Q: What does r²SCAN+U shifted to the HSE06 gap give for Bi2MnTiO6 [Pm]?
A: The calculated onset above band gap is 0.81 eV, the onset of direct absorption at 10 per μm is 4.19 eV, the direct absorption at 589 nm is 0.00 per μm and the efficiency of an ideal solar cell 0.5 μm thick by direct absorption is 3.1 %.

Task: estimate the r²SCAN shifted to the HSE06 gap with spin–orbit coupling result for PbSe₅Sr₄ [I4/m, No. 87].
Answer: calculated onset above band gap 0.00 eV, onset of direct absorption at 10 per μm 2.26 eV, direct absorption at 589 nm 0.00 per μm and efficiency of an ideal solar cell 0.5 μm thick by direct absorption 17.2 %

Q: What does r²SCAN+U shifted to the HSE06 gap give for MnO₆PtTi [P-31c, No. 163]?
A: The calculated onset above band gap is 0.25 eV, the onset of direct absorption at 10 per μm is 2.40 eV, the direct absorption at 589 nm is 0.00 per μm and the efficiency of an ideal solar cell 0.5 μm thick by direct absorption is 14.0 %.

Task: estimate the r²SCAN shifted to the HSE06 gap with spin–orbit coupling result for BiCa₃P [Pmmn, No. 59].
Answer: calculated onset above band gap 0.47 eV, onset of direct absorption at 10 per μm 1.73 eV, direct absorption at 589 nm 18 per μm and efficiency of an ideal solar cell 0.5 μm thick by direct absorption 19.4 %